Crystal  Case  Functional  Remark  net Bader charge of the molybdenum atom in the ground state [e]  net Bader charge of the core-ionized molybdenum atom, core-hole charge included [e]
bare Mo(110)  surface Mo atom (bonded to 10 Mo, and to F of the adsorbate; 0.1 Å above the adsorbate-free surface's top heavy atom) beside reacted SiMe3F (split into C2H6FSi (on Mo) and CH3 (on Mo)), coverage 0.89 per nm²  r²SCAN on r²SCAN+rVV10 geometries  other products may be lower  0.16  -0.28